Simulation summary

Crystal & System & Functional & Remark & Infrared intensity per cell for polarization perpendicular to the surface [km/mol] \\
\hline
SiO$_2$(101) (α-cristobalite, 4.9 single silanols/nm²) & band of the O-H stretch of weakly hydrogen-bonded OH bonded to Si (one mode per cell) at the reacting site after the step Mo(CO)6 → Mo(CO)5* + CO, in-plane cell area of 1.6 nm² & r2SCAN+rVV10 & not checked against measurements; the product may have lower forms & 36 \\
adsorbate-free Si(001)-(2x1) & band of the rock of CH3 bonded to Si (mixed with the wag of SiH2 bonded to C and Ge; 2 modes per cell) at the reacting site after the step SiH3CH3(g) → SiH2CH3* + H* (at the two atoms of one dimer (bare Si and bare Ge)), in-plane cell area of 2.4 nm² & r2SCAN+rVV10 & not checked against measurements; this method's intensities are noisy on Si and Ge, and weak ones by twofold or more; the product may have lower forms & 110 \\